Calculated properties

## Al2 Co1 Fe1 in #51
PBEsol+DMFT results
largest paramagnetic-state d-shell local moment at long times: 0.505 μ_B
maximum equal-time d-shell moment: 1.690 μ_B